Calculated properties

Crystal; Case; Method; Remark; Si-H bond length, charge state 0 [angstrom]; ωe of the Si-H stretch, charge state 0 [cm⁻¹]; Anharmonic ν̃(Si–H) stretch, charge state 0 [cm⁻¹]; Harmonic Si-D stretch wavenumber at charge state 0 [cm⁻¹]; Anharmonic Si-D stretch wavenumber at charge state 0 [cm⁻¹]
Si dangling bond (backed by three O) with added H near the interface of SiO2 on Si0.75Ge0.25(001) strained to Si; at a depth of 3.6 Å in amorphous SiO2 from interface 2; r²SCAN; "one site in one model; this method missed its lab check"; 1.466; 2301; 2235; 1656; 1621
regular Si-Si bond with added H and OH near the interface of Si4O5N2 on Si(001); 1.0 Å from interface 1 on the Si side; r²SCAN; "one site in one model; this method missed its lab check"; 1.499; 2125; 2051; 1529; 1490